{"compound": "dissociative (e,2e) reaction of gas-phase RuF₂(OH) leading to neutral RuF(OH) and the F⁺ ion", "method": "PBE0-D3(BJ)//ωB97X-D3(BJ)", "remark": "not checked against measurements", "reaction threshold energy from thermochemistry at 0 K [eV]": 20.93}
{"compound": "gas-phase electron–IrCl₂Br collision process yielding the IrClBr⁺ fragment ion, a neutral Cl atom and 2 free electrons", "method": "r2SCAN-D4//ωB97X-D3(BJ)", "remark": "not checked against measurements; a ground state's spin is unsure", "reaction threshold energy from thermochemistry at 0 K [eV]": 12.32}